Simulation summary

Crystal & Symmetry & System & Functional & Electron affinity [eV] \\
\hline
GeSiN2O & Cc & (010) surface, 5.6 Å film & HSE06 hybrid DFT & 3.67 \\